Simulation summary

Formula  Space group  Case  Theory  Remark  Result
FeCo₄Pd₂Pt₃  Pmm2  -  GGA-PBEsol  -  total magnetic moment per atom 1.20 μ_B/atom
Ta₂Co₃Cu  R3̄m  -  DFT-LDA  -  calculated bandgap energy 0.00 eV
Ga3N2P  R32  on the lattice of Ga3N2As  HSE12s  -  electron band mass 0.28 m₀
La₆C₂SnSb  Fm3̄m  -  MACE-MPA-0 (machine-learned potential)  -  Hill-averaged shear modulus G_H 27.00 GPa; VRH Young's modulus 70.13 GPa; C11 93.97 GPa; C12 40.23 GPa; C44 27.08 GPa; ν_VRH 0.299
Ni₃Te₄  R3̄m  -  r2SCAN meta-GGA  -  average DOS within approximately ±0.2 eV of the Fermi level 0.691 states/eV per atom
Pb₂ZrTiO₆  Pmm2  biaxially strained by -0.75% in the (001) plane  GGA-PBEsol  -  calculated bandgap energy 2.26 eV
Cs₄IrS₄  C2/m  uniaxial strain ∥ [100]: +3%  revPBE0  not the ground state  calculated bandgap energy 1.64 eV
CaTi₂O₅  P1̄  lattice parameters set to CaGe₂O₅ values  r2SCAN meta-GGA  doubtful  hole conductivity effective mass (directional harmonic mean) 1.379 m₀